Simulation summary

At the LC-ωPBE-D3(BJ)/SMD//B3LYP-D4 level, the Ge–O bond-breaking reaction of the GeO2 model cluster Ge(OH)3-OGe(OH)3 with AcOH in water (3 further explicit waters, etchant at 1 mol/L, associative path) (remark: this method missed its lab check) shows a ΔG of the product complex vs. separated reactants (25 °C) of 31.9 kJ mol⁻¹.

According to harmonic transition-state theory on RPBE//rev-vdW-DF2, the reaction Ru(cod)(CO)3* + O* → Ru(CO)3* + cyclo[CH(O)CH2CH2CHCHCH2CH2CH]* on Ru(0001) (cod: 1,5-cyclooctadiene) (remark: the barrier may be too low, as DFT didn't follow the whole path; a much lower path may exist; only an estimate, as no saddle converged) has a base-10 logarithm of the per-site reverse rate constant in s⁻¹ at 300 °C and unit coverages of -10.4.

At the r2SCAN+rVV10 level, the band of the bend of GaH bonded to three N (mixed with the wag of H bonded to two Ga; 2 modes per cell) at the reacting site after the step H2(g) → H* + H* (at an adatom and the nearest rest atom (bare Ga and bare Ga)) on clean GaN(0001)-2×2 with Ga adatoms (1.0 nm² cell) (remark: the product may have lower forms; less sure, as it couples to atoms that were held) shows an ω_harm (lowest mode of the band) of 576 cm⁻¹ and a harmonic vibrational frequency of the band's highest mode of 593 cm⁻¹.

According to LAK on r2SCAN geometries, an O atom (bonded to 2 In and 2 Zn; 3.81 Å from the defect) at interstitial H (charge -1; as H on metal; nearest metals In at 1.9 Å, In at 1.9 Å, Zn at 2.8 Å, Zn at 2.9 Å and In at 3.1 Å) in In-Zn-O in the amorphous phase (In:Zn at. ratio 5:1) (remark: such values missed their lab check; a learned potential made the glass; usually not the lowest form at this charge; includes a lasting rearrangement of the glass) has a ¹⁷O NMR quadrupolar coupling parameter C_Q of -2.27 MHz.

At the HSE06 ΔSCF on r2SCAN geometries level, a Ga atom (neighbours O at 1.84, 1.87 and 1.92 Å; H at 1.60 Å; nearest metal Ga at 3.07 Å; 1.6 Å from the defect) at interstitial H (charge -1; as H on metal; nearest metals Ga at 1.6 Å, Zn at 2.1 Å, Ga at 3.2 Å, Zn at 3.4 Å and In at 3.7 Å) in low-density a-InGaZnO4 model with ρ = 4.75 g·cm⁻³ (remark: not checked against measurements; a learned potential made the glass; usually not the lowest form at this charge; without the cell's charged background, about 0.2 eV higher per unit of positive charge) shows a Ga 2p XPS binding energy shift vs. the mean over Ga atoms in the defect-free film of -0.30 eV.

According to r2SCAN ΔSCF on r2SCAN+rVV10 geometries, a Hf atom (in Cl2Hf; bonded to 2 Cl, and to 2 O of the surface) of the adsorbed product of the step O-H* + O-HfCl3* → (O)2HfCl2* + HCl (earlier: HfCl4 binds at O-H and loses Cl as HCl) on amorphous SiO2 with 4.1 OH per nm² (coverage 0.69 per nm²) (remark: not checked against measurements; one small patch, and a learned potential made the glass; the surface is metastable, as it has a lower form; the product may have lower forms; less sure for a transition metal in a compound) has a Hf 4f7/2 BE shift from Hf with 4 bonded Cl neighbors in HfCl4 vapor of -0.95 eV, an initial-state contribution to the Hf 4f7/2 core-level shift relative to Hf bonded to 4 Cl in gas-phase HfCl4 of -0.53 eV and a final-state term of ΔBE(Hf 4f7/2) vs. gas-phase HfCl4 (reference Hf bonded to 4 Cl) of -0.42 eV.

At the transition-state theory on optB88-vdW//r2SCAN+rVV10 level, the reaction Hacac → acac* + H* (by O-H scission; Hacac = acetylacetone (enol)) on a-Ta2O5 (4.7 OH/nm²) (1.27 nm² cell, gas at 10 Pa) (remark: r2SCAN+rVV10 missed its lab check on sticking probabilities; one patch of a glass that a learned potential made; the product can fall back, so it assumes a further step that takes 1 s; the product is barely a minimum; the slab has a lower form; with estimated vibrations) shows a log10 of the site-normalized net reaction rate in s⁻¹ at 150 °C, with competing channels neglected of -2.2, a log10 of the site-normalized net reaction rate in s⁻¹ at 250 °C, with competing channels neglected of -3.5, a log10 of the site-normalized net reaction rate in s⁻¹ at 350 °C, with competing channels neglected of -5.3 and a log10 of the site-normalized net reaction rate in s⁻¹ at 450 °C, with competing channels neglected of -6.7.

According to scalar-relativistic ωB97M-V, a neutral S atom interacting with a neutral Ar atom in vacuum (lowest electronic state found, relative to the separate atoms) (remark: not checked against measurements) has a pair potential V(r) at r = 2.8 Å of 0.162 eV, a pair potential V(r) at r = 3 Å of 0.059 eV and a pair potential V(r) at r = 3.25 Å of 0.005 eV.

At the rev-vdW-DF2 on r2SCAN+rVV10 geometries level, the reaction Si-O + HF → Si-F + H-O of one molecule with one Si-O bond in Si32P4O74 supercell representing PSG with Si/P = 8 (at one 1.63 Å bond picked for a low transition state, with the attacked Si bonded to 4 O, and the leaving O to 2 Si at an angle of 127° to the bond) (remark: barely checked against measurements; the glass is a bond-switching model; probably about 0.2 eV too low, to judge by coupled cluster on molecules) shows an energy of the activated complex relative to the free gas and the bare glass of 0.46 eV and an activation barrier ΔE‡ referenced to the molecule's most stable precursor state at the bond of 0.86 eV.

According to HSE, N on O's site in cubic Sc2O3 (space group Ia-3) (in its lowest form at each charge) (remark: not checked against measurements) has a transition level ε(2+/0) measured from the VBM of 1.88 eV, a pressure coefficient of the energy separation from the VBM up to the (+2/0) level of -10 meV/GPa and a pressure derivative of the (+2/0) level depth below the conduction-band minimum of 18 meV/GPa.

At the HSE06-D3(BJ)//r2SCAN+rVV10 level, the reaction Si-H* + HfCpCl3 → Si-Cl* + HfH(C5H5)Cl2 (HfCpCl3 = trichloro(cyclopentadienyl)hafnium) on H/Si(100)-(2×1) at one H per dimer atom (1.18 nm² cell) (remark: r2SCAN+rVV10 missed its lab check on barriers) shows a transition-state energy relative to the adsorbed state of 1.14 eV and a transition-state energy referenced to the reactants at infinite separation of 0.47 eV.

At the rev-vdW-DF2 level, solid Ce(C5HMe4)3 (C5HMe4 has SMILES Cc1c(C)c(C)[cH-]c1C) (molecular crystal, space group R-3, 2 formula units per primitive cell) (remark: this method missed its lab check on differences between like compounds; probably too high, as the crystal has no thermal expansion or disorder) shows a Δ_subS at 298 K and 1 bar of 238 J/(mol K).

At the ωB97M-V without VV10//ωB97X-D3(BJ) level, gaseous AlMe2(OEt) (name: ethoxodimethylaluminium) (remark: not checked against measurements) shows a mean static electronic polarisability of 12.0 Å3.

According to RPBE on rescaled r2SCAN geometries, an isolated 1.25 nm thick (001) slab of TiSi (space group Pnma, orthorhombic) (20 atomic layers, both faces Si/Ti-terminated and cut 1.13 Å above the next Si/Ti layer, 300 K, current along [100]) (remark: not checked against measurements) has a ballistic conductance per unit width of 3.66 G₀/nm, a ballistic Landauer conductance per cross-sectional area G/A of 0.225 ×10¹⁵ S/m², a ballistic conductance per unit area relative to bulk of 0.925 and a (σ/τ)/(σ/τ)_bulk at equal constant τ of 0.402.

At the PBEsol (partly with r2SCAN force constants) + T-matrix and Boltzmann transport level, the Mg_In defect in InP (charge -1, no free-carrier scattering, 1e20 defects/cm³) (remark: the same calculation in r2SCAN missed its lab check on dopants that give free carriers; the change in the bonds probably reaches beyond the atoms calculated) shows a lattice thermal conductivity at room temperature with defect scattering from the mass difference only of 30.0 W/m-K.

At the B2GP-PLYP-D3(BJ)//ωB97X-D3(BJ) level, the gas-phase ion-pair formation e⁻ + PdCpF → PdCp⁺ + F⁻ + e⁻ (remark: not checked against measurements; a ground state's spin is unsure) shows a thermochemical reaction threshold ΔE(0 K) of 7.11 eV.

According to rev-vdW-DF2 on r2SCAN+rVV10 geometries, one Li atom on free-standing graphene with a single C vacancy under 4% biaxial tensile strain (remark: the same calculation in r2SCAN+rVV10 missed its lab check) has a binding energy at the most stable site, relative to the free atom (positive = bound) of 3.24 eV, a transition-state energy relative to the isolated atom, for passage through the sheet of -1.50 eV, a most favourable site energy, adatom on the perfect sheet taken as zero of -1.56 eV and an energy at the through-sheet saddle point with respect to an adatom on the defect-free sheet of 0.17 eV.

At the r²SCAN level, Si substituting for Ni at the coincidence interface of Pnma NiSi(010) with Ta-terminated WC-type TaN(0001) (one antisite atom per 1.42 nm², matched at 5:19 surface cells, rotated by 7.4°, TaN strained by 3.5% and -3%) (remark: this method missed its lab check; an idealized interface, with no sites tried inside the TaN; a lower, rearranged form on a fracture surface isn't counted; the host has moments that may be an artifact; the conductor would break within itself first) shows a Rice–Wang ΔW_sep per antisite atom, antisite on the NiSi fracture surface (negative = embrittling) of -0.43 eV and a change in the work of separation per unit area for an antisite atom on the NiSi fracture surface of -0.05 J/m^2.

According to rev-vdW-DF2//r2SCAN+rVV10, the reaction O-H* + MoO2Cl2 → O-MoO2Cl* + HCl on OH-terminated a-WO3 (4.1 OH/nm²) as a model for tungsten native oxide (1.46 nm² cell) (remark: not checked against measurements; one patch of a glass that a learned potential made; other bonds change too) has a reaction energy from the separated reactants to the adsorbed products of -0.27 eV, a reaction energy to the fully separated products, referenced to the separated reactants of 0.10 eV and a product desorption energy of 0.37 eV.

At the r2SCAN+rVV10 with PBEsol's Born charges and ε∞ level, TiO2:La (rutile, 4 La_Ti + 2 V_O in 8 f.u.) (lowest arrangement found, stress-free, space group Cc, the ideal rutile cell's axes a ≤ b, single domain at 0 K and fixed strain) (remark: this method missed its lab check; the rutile cell is probably only metastable; the rutile cell is partly reconstructed; undoped rutile TiO2 comes out much too soft) shows a dielectric constant along c between fields of ±1 MV/cm of 25.4, a dielectric polarization induced by a c-axis bias of 1 MV/cm of the stiffer polarity of 2.15 μC/cm2, a U_stored (1 MV/cm, E ∥ c, stiffer polarity) of 1.07 J/cm³, an induced polarization at 1 MV/cm in the softer direction along the c axis of 2.17 μC/cm2 and an energy storage density at 1 MV/cm in the softer direction along the c axis of 1.08 J/cm³.

At the r²SCAN level, an O atom (bonded to 2 Ga and 1 Zn; to 1 In and 2 Ga without the defect; 3.18 Å from the defect) at an O vacancy holding one H (charge -1; as H on metal; the missing O was bonded to 2 In and 2 Zn; nearest metals In at 2.2 Å, In at 2.2 Å, Zn at 2.5 Å, Zn at 2.9 Å and Zn at 3.0 Å) in amorphous In-Ga-Zn-O (In:Ga:Zn = 2:1:2) (remark: such values missed their lab check; a learned potential made the glass; it may ionize in a larger cell; metals trap two of the electrons, and in HSE06 such forms are almost never as stable as charge +1; includes a lasting rearrangement of the glass) shows a ¹⁷O NMR quadrupolar coupling parameter C_Q of 4.30 MHz and an EFG asymmetry parameter η of 0.30.

At the scalar-relativistic ωB97M-V level, a neutral In atom interacting with a neutral Tl atom in vacuum (lowest electronic state found, relative to the separate atoms) (remark: not checked against measurements; lacks spin-orbit coupling, which matters here) shows a pair potential V(r) at r = 2 Å of 4.165 eV, a pair potential V(r) at r = 2.2 Å of 1.155 eV, a pair potential V(r) at r = 2.4 Å of -0.152 eV and a pair potential V(r) at r = 2.6 Å of -0.656 eV.

According to HISS, oxygen vacancy near the a-Al2O3/a-SiO2 interface (0.5 Å into the amorphous Al2O3 from interface 2, at a site bonded to 3 Al) (remark: one site in one model; a metastable level in HSE06; includes a wider rearrangement of the stack; not converged with the cell's size; a lower structure may be missing; the same calculation in HSE06 missed its lab check) has a (+2/+1) charge transition level above the VBM of amorphous Al2O3 of 4.57 eV.

According to r2SCAN+rVV10//rev-vdW-DF2, the reaction NiCp(NO)(g) + Si2H6(g) → NiSi2(s) + CpH(g) + 5/2 H2(g) + NO(g) (remark: this method missed its lab check, putting depositions too far uphill) has a reaction energy (electronic) of -0.73 eV, a reaction free energy at 200 °C with each gas at 1 bar of -2.17 eV, a reaction free energy at 300 °C with each gas at 1 bar of -2.45 eV and a reaction free energy at 400 °C with each gas at 1 bar of -2.73 eV.